Simulation summary

At the rSCAN level, low quartz (silicon(IV) oxide) (remark: doubtful: it includes the strain energy of another functional's geometry) shows a relative total energy (P3121 phase taken as zero) of -0.01 meV per atom.
At the r2SCAN meta-GGA level, beta-B2O3 [Cmc21] shows a relative total energy (P3121 phase taken as zero) of 6.06 meV per atom.